First-principles data

* polar o-phase (Pca21) Hf0.5Zr0.5O2 (001) film with 6 layers of metal ions and vacuum on both sides, polar axis c, Hf and Zr in alternate planes, 1×2 cell, with 2 × (OH⁻ added on the positive face and H⁺ added on the negative face), doped with 2 Gd for Hf and 1 O vacancy per 53 Å² cell, dopants in the outermost cation layer at the polarization's negative face: r2SCAN on r2SCAN+rVV10 geometries (remark: the same calculation in r2SCAN+rVV10 missed its lab check; the doped film is only metastable with the dopants in the middle) segregation energy (mid-film reference, negative values favorable) -0.524 eV per Gd
* gaseous SnH3Cl⁻, doublet, anion of: chlorotrihydridotin: ωB97X-D3(BJ) shortest Sn–H bond length (central atom to ligand) 1.738 Å, max. central atom-ligand distance d(Sn-H) 1.819 Å, Sn-Cl internuclear distance 2.691 Å, θ_min(Cl–Sn–H) 94 degrees, largest Cl–Sn–H bond angle 159 degrees, minimum H-Sn-H angle 99 degrees